First-principles data

r²SCAN+rVV10 predicts that Li substituting for Pb (site 2 of 3) in Pb3TiO5 (P21) (1 in 12) has a theoretical largest energy gap near the Fermi level of 2.739 eV and a theoretical HOMO-LUMO gap of 0.351 eV.